Computed values

LDA gives a (0001)-oriented Co₃Al₄ surface (R3̄m) (12.8 Å film) a workfunction of 4.5 eV. HSE06 gives the (001) surface of ZrNiSi2 (Cmcm) (7.6 Å film) a density of states within about 0.2 eV of the Fermi energy of 0.301 states/eV per atom.